Simulation summary

Compound  Space group  Functional  Interband ε2 (3 eV)  Interband ε2 (5 eV)
tetragonal LaTe₂  P4/nmm  r2SCAN+rVV10  8.8  11